Computed values

The (0001) surface of D019 Ti3Sn in P63/mmc (4.8 Å film) was studied in AM05 (remark: doubtful: it includes the strain energy of another functional's geometry), where its surface energy equals 1.76 J/m2. Within PET-OMAD-S (machine-learned potential), the orthorhombic Ge2MoSi4W2 (010) surface in Imm2, orthorhombic (9.8 Å thick film) is found to have a surface energy of 2.39 J/m2. The (110) surface of ZrMoSi in Fmmm (6.6 Å film) was studied in PET-OMat-S (machine-learned potential), where its surface energy equals 2.05 J/m2. Within DFT-r2SCAN, the rhombohedral ordered GaAs0.8Sb0.2 (11-20) surface in R3m, rhombohedral (8.1 Å thick film) (remark: doubtful: it includes the strain energy of another functional's geometry) is found to have a surface energy of 0.62 J/m2.